Calculations on a surface Ru atom (bonded to 9 Ru, and to C and O of the adsorbate; 0.1 Å above the adsorbate-free surface's top heavy atom) beside intact adsorbed MeCHO on adsorbate-free Ru(0001) (coverage 0.99 per nm²) with r2SCAN ΔSCF on r2SCAN+rVV10 geometries (remark: at best metastable, as a reacted form is lower) yield a core-level Ru 3d5/2 binding energy (from the Fermi level, calibrated to one measured line) of 279.78 eV, a core-level Ru 3d5/2 binding-energy shift (relative to the substrate's own line) of -0.21 eV, an initial-state part of the Ru 3d5/2 shift (relative to the substrate's own line) of -0.15 eV and a final-state (screening) part of the Ru 3d5/2 shift (relative to the substrate's own line) of -0.06 eV.
Calculations on a surface Ru atom (bonded to 6 Al and 4 Ru, and to Al of the adsorbate; level with the adsorbate-free surface's top heavy atom) beside reacted AlMe2Cl (split into C2H6Al (on Ru) and Cl (on Al and Ru)) on clean RuAl(110) (coverage 1.00 per nm²) with RPBE ΔSCF on r2SCAN+rVV10 geometries (remark: its lab check passed, but had no case like this; its calibration, in a metal, may not carry over; other products may be lower) yield a core-level Ru 3d5/2 binding energy (from the Fermi level, calibrated to one measured line) of 278.67 eV.